gaseous Ge(SH)3, name: tris(sulfanyl)germanium; G0W0@ωB97X-D3(BJ)//ωB97X-D3(BJ) (remark: not checked against measurements); EB of occupied level 1 (numbered from the HOMO, degenerate levels grouped) 8.2 eV; EB of occupied level 2 (numbered from the HOMO, degenerate levels grouped) 9.9 eV; EB of occupied level 3 (numbered from the HOMO, degenerate levels grouped) 10.1 eV; EB of occupied level 4 (numbered from the HOMO, degenerate levels grouped) 10.5 eV; EB of occupied level 5 (numbered from the HOMO, degenerate levels grouped) 10.9 eV; EB of occupied level 6 (numbered from the HOMO, degenerate levels grouped) 11.5 eV
TaBr adsorbed on Si-terminated TaSi2(10-12) precovered with 15.7 Si per nm², 1.53 nm² cell; rev-vdW-DF2 (remark: the layer has a lower arrangement that the search missed; the layer is metastable); Bader net charge Q_ads 0.53 e; change in surface work function after adsorption 0.12 eV; highest adsorbate normal-mode frequency (harmonic approximation) 217 cm^-1
H interstitial in amorphous Sn-Zn-O (Sn:Zn = 1:2), EF at the CBM, referenced to ½H2; HISS (remark: a learned potential made the glass; not checked against measurements); SD over samples of the formation energy at the ground-state site, q = +1 0.22 eV; standard deviation across samples of the formation energy at the most stable site in charge state -1 (hydride only for charge -1) 0.23 eV
monoclinic zirconium oxide, Ag_Zr, μ_tot(q = +1) = 0 μB, μ_tot(q = 0) = 1 μB; DD-r2SCAN (remark: the same atoms are lower as another defect; the spin is unsure; one charge is never the lowest (negative U); the carrier changes its orbital on the way; one vibration describes it poorly; the host also self-traps holes; from an extrapolated curve; such barriers missed their lab check, and real ones can be far lower); classical hole trapping barrier from configuration-coordinate potential energy curves, defect charge 0 before capture 0.33 eV
reaction Ru(Cp)* → Ru(cyclo[CCHCHCHCH])* + H* on Al/Ru-terminated RuAl(110); rev-vdW-DF2 (remark: this method puts whole depositions too far uphill; an adsorbate's ring lies on the surface, and has nearly left its metal); reaction energy E_rxn, non-interacting separate adsorbates -0.08 eV
monoclinic hafnium dioxide (P21/c, no. 14), S_O-Ta_Hf complex, charge 0, spin 1/2, on the O site with 3 Hf at a mean 2.08 Å, about C1 symmetry, nucleus: Ta with 6 O at 2.08 to 2.21 Å and 1 S at 2.32 Å, part of the defect and with the most spin; r2SCAN on HSE06 geometries (remark: transition-metal guests' couplings missed their lab check; the orbital term is left out, and may be large; the isotropic part lacks core polarization; in a test radical the isotropic part was over 25% off the all-electron value); ¹⁸¹Ta anisotropic hyperfine parameter b (A∥ = a + 2b) -45.7 MHz
InP(100)-(2×2), ending in P dimers with one H each, band of the bend of PH bonded to two In and P (the higher in wavenumber of 2 such; 4 modes per cell), 1.4 nm² cell; GGA-PBEsol (remark: not checked against measurements); per-cell infrared absorption intensity for light polarized normal to the surface 0.8 km/mol
H_i in a-In-Hf-Zn-O (In:Hf:Zn = 3:1:2), sample #6, 145 atoms; r2SCAN + transition-state theory (remark: a learned potential made the glass; the activation energy is too high, to judge by measurements on In-Ga-Zn oxides; corrected for the glass's own relaxation); log10 of the defect diffusion coefficient in cm²/s at 100 °C, with the Fermi level at the CBM and trapping at charge -1 -23.2; log10 of the defect diffusion coefficient in cm²/s at 200 °C, with the Fermi level at the CBM and trapping at charge -1 -18.4; log10 of the defect diffusion coefficient in cm²/s at 300 °C, with the Fermi level at the CBM and trapping at charge -1 -15.4; log10 of the defect diffusion coefficient in cm²/s at 400 °C, with the Fermi level at the CBM and trapping at charge -1 -13.2
alpha-quartz GeO2 (P3121), Al on Ge's site next to Si on Ge's site, charge +1, spin 1, about C1 symmetry, nucleus: O with 1 Si at 1.60 Å and 1 Ge at 1.76 Å, 4.94 Å from the atom with the most spin; HSE; site-projected net spin of p character (PAW sphere) 0.056 electrons
4H-SiC (P63mc), Zn on Si's site, 4H polytype, hexagonal (h) Si site, charge -1, 1 unpaired electron, no free-carrier scattering, 1e20 defects/cm³, averaged over directions; HSE06 (partly with r2SCAN force constants) + T-matrix and Boltzmann transport (remark: the same calculation in r2SCAN missed its lab check on dopants that give free carriers; the defect's scattering is probably a little low; leaves out scattering by the defect's spin or reorientation; rough, as its electronic state depends on the k-points); phononic thermal conductivity kph at 200 K 308 W/mK; phononic thermal conductivity kph at 400 K 138 W/mK; phononic thermal conductivity kph at 600 K 94.7 W/mK
the reaction Ni(cyclo[C(CHCH3)CHCHCHCH])(EtCp)* → Ni(EtCp)* + cyclo[C(CHCH3)CHCHCHCH]* on Al-terminated NiAl(100); optB88-vdW//rev-vdW-DF2 (remark: the same calculation in rev-vdW-DF2 missed its lab check; a bond is so stretched that an adsorbate may be little more than its pieces); transition-state energy relative to the adsorbed reactant 0.62 eV
a-HfO2 on a-InGa3Zn2O8, O atom (bonded to 1 N at 1.29 Å and 1 In at 2.11 Å with an angle of 114°; bonded to the added N; 0.5 Å into the amorphous InGa3Zn2O8 from the interface) at an O vacancy with added N (charge +4; spin moment 1 μB; at the interface) in a stack; HSE06 ΔSCF (remark: atoms' shifts narrowly missed their lab check; one small model of the interface; the mean of any spin-split line; includes a wider rearrangement of the stack; atoms move off their sites); O 1s CLS vs. the same atom with the defect absent 3.01 eV